First-principles data

Crystal  Symmetry  System  Method  Remark  Result
alpha-aluminum  -  -  DFT (PBEsol)  -  density of states within about 0.2 eV of the Fermi level 0.387 states/eV per atom; mean Fermi velocity 14.93 10⁵ m/s
tetragonal SnCdCu<sub>2</sub>O<sub>4</sub>  I4mm, tetragonal  external pressure of 15 GPa  optB88-vdW  -  density of states within about 0.2 eV of the Fermi level 0.372 states/eV per atom
trigonal Cu<sub>3</sub>Ni<sub>4</sub>Co<sub>3</sub>  P3m1, trigonal  -3% (0001) biaxial strain, out-of-plane dimension fixed  vdW-DF  -  density of states within about 0.2 eV of the Fermi level 0.874 states/eV per atom; spin polarisation near the Fermi level -57.11 %; largest spin moment on one atom 1.560 μB
tetragonal Ga<sub>4</sub>Na  I4/mmm, tetragonal  -3.6% (001) biaxial strain, out-of-plane dimension fixed  DFT (PBEsol)  -  density of states within about 0.2 eV of the Fermi level 0.184 states/eV per atom; energy relative to the unstrained cell 20.27 meV/atom; mean in-plane stress, positive in tension -4.927 GPa
hexagonal WNbTa<sub>2</sub>C<sub>4</sub>  P-6m2, hexagonal  -3% (0001) biaxial strain, out-of-plane dimension fixed  SCAN  -  density of states within about 0.2 eV of the Fermi level 0.573 states/eV per atom
rhombohedral tantalum diselenide  R-3m, rhombohedral  -  vdW-DF2  -  density of states within about 0.2 eV of the Fermi level 0.698 states/eV per atom; mean Fermi velocity 3.881 10⁵ m/s
rhombohedral ZrCaSb<sub>2</sub>  R-3m, rhombohedral  -  DFT-LDA  -  density of states within about 0.2 eV of the Fermi level 0.246 states/eV per atom; mean Fermi velocity 6.257 10⁵ m/s
SiSn  P-3m1  -  RPBE  doubtful  density of states within about 0.2 eV of the Fermi level 0.274 states/eV per atom